Within PBEsol on r²SCAN+rVV10 geometries, a slab model of the orthorhombic Pca21 Hf0.5Zr0.5O2 (001) surface (free-standing, 6 cation layers) (c polar axis, Hf and Zr ordered in alternate planes, 1×2 lateral cell, 2 pairs of OH⁻ (positive face) and H⁺ (negative face), 2 In at Hf sites plus 1 O vacancy per 53 Å² cell, dopants in the surface cation layer of the positive face) (remark: not checked against measurements; includes a lasting rearrangement of the host) is found to have a solution energy (taking up bixbyite In2O3 and giving off monoclinic HfO2) of -0.022 eV per In.